[r2SCAN meta-GGA] 4H-SiC (space group P63mc), interstitial C next to interstitial N, 4H polytype, charge -1, C1 symmetry, local vibrational mode: the 5th highest of 7 (remark: may lie within the host's longitudinal optical band): fraction of the mode's kinetic energy on one C atom 1.51 Å from the defect C atom = 0.26, kinetic energy fraction of the mode localized on a C neighbor at 1.45 Å from the defect N = 0.23, fraction of the mode's kinetic energy localized on the defect's N atom = 0.14, fraction of the mode's kinetic energy localized on the defect's C atom = 0.04
[ωB97M-V without VV10//ωB97X-D3(BJ)] gaseous Sr(allyl), name: (allyl)strontium (remark: not checked against measurements): static isotropic electronic polarizability α_iso = 29.6 Å3
[r2SCAN+rVV10] ZrCp(NMe2)3 adsorbed on bare Cu2O(111), molecularly adsorbed at 0.81 per nm² (remark: partly dissociated, with a bond stretched by over 18%; distant slab atoms move, so it may depend on the cell's size; the surface is metastable, as it has a lower form): Bader charge on the adsorbate (net, positive for electron loss) = 0.17 e, vacuum level shift upon adsorption = -1.28 eV
[LAK + Landauer transport] Ir/Ru/Ir trilayer of fcc Ir(111) and hcp Ru(0001), the Ru being 2 atomic planes thick, ordered from bottom to top, strained by ≤ 0.4%, parallel close-packed rows, top and bottom leads aligned (remark: the same calculation in r2SCAN missed its lab check on sharp joins of pure metals; an idealized interface): areal resistance = 0.305 fΩ m², 1 − T̄ (T̄ = mean electron transmission probability) = 36.3 %, G/A (Landauer) = 1.189 ×10¹⁵ S/m²
[PBEsol on r2SCAN geometries] orthorhombic TiSi2 (titanium disilicide) (space group Cmcm), slip on (001) with slip vector [100], slip between atomic layers separated by 1.78 Å, b > c > a (remark: not checked against measurements): unstable stacking fault energy γ_usf with relaxation only normal to the slip plane = 1984 mJ/m²
[transition-state theory on optB88-vdW//r2SCAN+rVV10] bare Ru(0001), reaction RuO4 → RuO3* + O* at a full inhibitor layer of CF3COOH (bound by CF3COOH → C2O2F3* + ½ H2; 6.3 per nm²), less one molecule per cell,, 1.57 nm² cell, gas at 10 Pa (remark: not checked against measurements; from a constrained structure, not a true saddle; the inhibitors move aside, over an unknown barrier; the rate leaves out the wait in a deeper state, so may be far too fast; the top may be a constrained point on the way into the layer; with estimated vibrations): log10 of the net turnover frequency in s⁻¹ at 150 °C, neglecting competing reactions = -8.1, log10 of the net turnover frequency in s⁻¹ at 250 °C, neglecting competing reactions = -6.4, log10 of the net turnover frequency in s⁻¹ at 350 °C, neglecting competing reactions = -5.3
[harmonic transition-state theory on optB88-vdW//rev-vdW-DF2] hfac* + N2H4* → Hhfac* + NH2NH* on Rh(111), Hhfac: hexafluoroacetylacetone (enol), hfac: hexafluoroacetylacetonate (remark: the same calculation in rev-vdW-DF2 missed its lab check on barriers; the saddle has no imaginary mode on a rigid slab): log10(k_rev/s⁻¹) at 300 °C, per site at unit coverages = 11.3
[DFT-LDA] zinc blende AlN doped with 33.3% Nd on the cation sites, fully relaxed, single Al32Nd16N48 SQS (remark: not checked against measurements): energy referenced to the wurtzite polymorph = 63.7 meV per formula unit